Computed values

According to a mean-field microkinetic model on RPBE//rev-vdW-DF2 (worse than guessing on published processes), Ru-on-Ru(0001) thermal ALD with the Ru(acac)2(CO)2 half-cycle followed by the Zn(C2H5)2 half-cycle (doses: 10 Pa for 2 s then 100 Pa for 10 s, with 5 s purges, acac: acetylacetonate) (remark: this model missed its lab check; the model has no sink for the precursor's carbon, so any that stays limits growth; no growth of Ru, with solid C favoured; that may be false, as this functional puts deposition too far uphill) has a net Ru growth per cycle (100 °C) of 0.00 atoms/nm², a net Ru growth per cycle (200 °C) of 0.00 atoms/nm², a net Ru growth per cycle (300 °C) of 0.00 atoms/nm² and a net Ru growth per cycle (400 °C) of 0.00 atoms/nm².